Calculations on GaNiCo₂ (space group #123) with SevenNet-l3i5 (machine-learned potential) (remark: doubtful: the cell and its end members may not have kept one structure) yield an energy of mixing from Co3Ga and Ni3Ga in the Pm-3m structure of -0.596 meV/atom. With SCAN, we obtain for GaNi₂Co (space group #123) (remark: doubtful: it includes the strain energy of another functional's geometry) an energy of mixing from Co3Ga and Ni3Ga in the Pm-3m structure of -30.17 meV/atom.